Simulation summary

formula & symmetry & case & theory & remark & result \\
\hline
hafnium silicate & I4_1/amd & Ni_Hf defect, net spin 3 μB at charge +1 and 2 μB at charge 0 & HISS & - & generalized coordinate change ΔQ, charge states +1/0 1.87 amu^½ Å; max. atomic displacement, +1/0 0.12 Å \\
alpha-gallium nitride & - & (H_i–P_N) defect complex, net spin 1 μB at charge 0 and 0 μB at charge -1, in a metastable form at charge -1 & r2SCAN & one charge is never the lowest (negative U) & generalized coordinate change ΔQ, charge states 0/-1 2.36 amu^½ Å; max. atomic displacement, 0/-1 0.53 Å \\
monoclinic HfO2 & P21/c & S on O's site next to interstitial H, on the O site with 3 Hf neighbours at a mean 2.08 Å, net spin 1 μB at charge +2 and 0 μB at charge +1 & HISS & it has rearranged away from the named sites; one charge is never the lowest (negative U) & generalized coordinate change ΔQ, charge states +2/+1 2.97 amu^½ Å; max. atomic displacement, +2/+1 0.29 Å \\
β-Si3N4 & P63/m & Ti on Si's site next to interstitial H, net spin 0 μB at charge +1 and 1 μB at charge 0, in a metastable form at charge 0 & HSE06 & - & generalized coordinate change ΔQ, charge states +1/0 1.11 amu^½ Å; max. atomic displacement, +1/0 0.11 Å \\
4H-silicon carbide & P6_3mc & (P_Si–C_Si) defect complex, on the quasi-cubic site of Si and the quasi-cubic site of Si, net spin 0 μB at charge +1 and 1 μB at charge 0 & HSE06 & one charge is never the lowest (negative U) & generalized coordinate change ΔQ, charge states +1/0 2.77 amu^½ Å; max. atomic displacement, +1/0 0.51 Å \\
wurtzite aluminum nitride & P6_3mc & Co_Al defect, net spin 4 μB at charge 0 and 3 μB at charge -1 & HSE06 & - & generalized coordinate change ΔQ, charge states 0/-1 0.82 amu^½ Å; max. atomic displacement, 0/-1 0.10 Å \\